- a-InGaZnO4, O atom (bonded to 1 In, 1 Ga and 2 Zn; 3.90 Å from the defect) at interstitial H (charge -1; as H on metal; nearest metals Zn at 1.7 Å, Zn at 1.8 Å, Ga at 3.0 Å, Ga at 3.0 Å and Zn at 3.2 Å): r²SCAN (remark: such values missed their lab check; a learned potential made the glass; usually not the lowest form at this charge; the sign means little, as η is near 1) quadrupole coupling C_Q of ¹⁷O -1.48 MHz, field-gradient asymmetry η 0.92